DFT results

| formula | space group | system | functional | result | measured |
|---|---|---|---|---|---|
| BiS4SbSn | - | 2D slab, two layers, turned 180°, S over S | PBE0@PBE | calculated E_gap 1.48 eV | - |
| cubic LaAlO3 | Pm-3m | - | HSEsol | calculated E_gap 4.77 eV | LaAlO3 (amorphous): band gap = 5.6 eV |
| tetragonal Ca2SeTe | P4/mmm | 1 + 1 superlattice | GGA-PBE | harmonic mean of the directional hole effective masses 0.331 m_0 | - |
| hexagonal LuSc | P-6m2 | - | r2SCAN+D3(BJ)-ATM | average volume per atom 26.5 Å^3/atom | - |